A surface O atom (bonded to H and Si; donating an H bond to O; 0.8 Å below the adsorbate-free surface's top heavy atom) beside reacted MeSO3H (split into CH3O3S (on Si) and H (on O)) on dried non-crystalline SiO₂ with strained, surface-exposed Si and free OH at an areal density of 1.4 nm⁻² (coverage 0.69 per nm²) was studied in r²SCAN+rVV10 (remark: one small patch, and a learned potential made the glass; the surface is metastable, as it has a lower form; other products may be lower), where its internuclear distance of the oxygen-hydrogen bond equals 0.96 Å, its internuclear distance of the oxygen-silicon bond equals 1.61 Å and its H···O distance of the donated hydrogen bond equals 2.08 Å.

A surface O atom (bonded to H and 3 Al; donating an H bond to O; 0.1 Å below the adsorbate-free surface's top heavy atom) beside reacted HCOOH (split into CHO2 (on Al) and H (on O)) on bare alpha-Al₂O₃ (0001) (coverage 0.73 per nm²) was studied in r²SCAN+rVV10 (remark: other products may be lower), where its internuclear distance of the oxygen-hydrogen bond equals 1.02 Å, its O-Al bond length (min) equals 1.80 Å, its length of the longest oxygen–aluminum bond equals 1.99 Å and its H···O distance of the donated hydrogen bond equals 1.53 Å.

Within r²SCAN+rVV10, an O atom (bonded to H and C, and to Hf of the surface; donating an H bond to F) of intact adsorbed iPrOH on fluorinated (1̄11) facet of m-HfO₂ (θ_F = 18.3 nm⁻²) (coverage 0.76 per nm²) (remark: the surface is metastable, as it has a lower form; a bond of the surface opens) is found to have an internuclear distance of the oxygen-hydrogen bond of 0.98 Å, an internuclear distance of the oxygen-carbon bond of 1.49 Å, an interatomic distance of the O-Hf bond (adsorbate to substrate) of 2.21 Å, a H···F distance of the donated hydrogen bond of 1.62 Å and a height above the topmost non-hydrogen atom of the adsorbate-free surface of 0.0 Å.

An O atom (in C4H10O3P; bonded to H and P, and to Zr of the surface; donating an H bond to O) of reacted BuPO3H2 (split into C4H10O3P (on Zr) and H (on O)) on OH-terminated m-ZrO₂(1̄11) (4.5 bridging OH nm⁻²) (coverage 0.75 per nm²) was studied in r²SCAN+rVV10 (remark: other products may be lower), where its internuclear distance of the oxygen-hydrogen bond equals 1.00 Å, its internuclear distance of the oxygen-phosphorus bond equals 1.63 Å, its interatomic distance of the O-Zr bond (adsorbate to substrate) equals 2.52 Å, its H···O distance of the donated hydrogen bond equals 1.73 Å and its height above the topmost non-hydrogen atom of the adsorbate-free surface equals 0.6 Å.

An O atom (bonded to H and C, and to Mo of the surface) of intact adsorbed BuOH on pristine Mo(110) (coverage 0.89 per nm²) was studied in r²SCAN+rVV10, where its internuclear distance of the oxygen-hydrogen bond equals 0.97 Å, its internuclear distance of the oxygen-carbon bond equals 1.45 Å, its interatomic distance of the O-Mo bond (adsorbate to substrate) equals 2.23 Å and its height above the topmost non-hydrogen atom of the adsorbate-free surface equals 2.3 Å.

Within r²SCAN+rVV10, an O atom (in a molecule with no bond to the surface; bonded to H and C; donating an H bond to N) of intact adsorbed HCOOH on β-Si3N4(0001) with 6.0 NH2 and 6.0 NH per nm² (coverage 0.67 per nm²) is found to have an internuclear distance of the oxygen-hydrogen bond of 1.07 Å, an internuclear distance of the oxygen-carbon bond of 1.31 Å, a H···N distance of the donated hydrogen bond of 1.52 Å and a height above the topmost non-hydrogen atom of the adsorbate-free surface of 2.1 Å.

A surface O atom (bonded to H and 2 Zn; accepting an H bond from O; 0.2 Å above the adsorbate-free surface's top heavy atom) beside the adsorbed product of the step O-InMe2* + H2O → O-InMe(OH)* + CH4 (earlier: InMe3 binds at O-H and loses Me as CH4) on ZnO(0001) (wurtzite, hydroxylated, 5.6 bridging OH/nm²) (coverage 0.92 per nm²) was studied in r²SCAN+rVV10 (remark: the slab has an unscreened polarization field; the product may have lower forms), where its internuclear distance of the oxygen-hydrogen bond equals 0.96 Å, its O-Zn bond length (min) equals 2.06 Å, its length of the longest oxygen–zinc bond equals 2.08 Å and its acceptor···H separation in the H bond accepted from O–H equals 2.19 Å.

An O atom (in OH; bonded to H, and to Si of the surface; accepting an H bond from O) of reacted H2O2 (split into 2 × OH (on Si)) on Si(100)-(2×1) slab with one OH at the same end of every dimer in a row and one H at the opposite end (coverage 0.85 per nm²) was studied in r²SCAN+rVV10 (remark: other products may be lower), where its internuclear distance of the oxygen-hydrogen bond equals 0.96 Å, its interatomic distance of the O-Si bond (adsorbate to substrate) equals 1.66 Å, its acceptor···H separation in the H bond accepted from O–H equals 2.05 Å and its height above the topmost non-hydrogen atom of the adsorbate-free surface equals 0.7 Å.

Within r²SCAN+rVV10, a surface O atom (bonded to H and Ge, and to Si of the adsorbate; donating an H bond to Cl; level with the adsorbate-free surface's top heavy atom) beside reacted SiMe3Cl (split into C3H9Si (on O) and Cl (with no bond to the surface)) on Ge(100)-(2×1) slab with one OH at the same end of every dimer in a row and one H at the opposite end (coverage 0.78 per nm²) (remark: other products may be lower) is found to have an internuclear distance of the oxygen-hydrogen bond of 1.07 Å, an internuclear distance of the oxygen-germanium bond of 1.91 Å, an O(surface)-Si(adsorbate) bond distance of 1.73 Å and a H···Cl distance of the donated hydrogen bond of 1.73 Å.

Within r²SCAN+rVV10, a surface O atom (bonded to H and Ga; accepting 2 H bonds from O; 0.6 Å below the surface's top heavy atom; one of 2 alike) of hydroxylated β-Ga2O3(010), with 5.8 terminal OH and 5.8 bridging OH per nm² is found to have an internuclear distance of the oxygen-hydrogen bond of 0.96 Å, an internuclear distance of the oxygen-gallium bond of 1.89 Å and a shortest d(H···A) of the accepted O–H···A hydrogen bonds of 1.77 Å.

An O atom (bonded to H and C, and to Ti of the surface) of intact adsorbed CF3COOH on clean C54-TiSi₂(001) (coverage 0.64 per nm²) was studied in r²SCAN+rVV10 (remark: the thin slab distorts; the surface is metastable, as it has a lower form), where its internuclear distance of the oxygen-hydrogen bond equals 0.97 Å, its internuclear distance of the oxygen-carbon bond equals 1.45 Å, its interatomic distance of the O-Ti bond (adsorbate to substrate) equals 2.19 Å and its height above the topmost non-hydrogen atom of the adsorbate-free surface equals 2.0 Å.

An O atom (bonded to H and C; O-C 1.42 Å) of gaseous ethylene glycol (isolated molecule) was studied in r²SCAN+rVV10, where its internuclear distance of the oxygen-hydrogen bond equals 0.96 Å.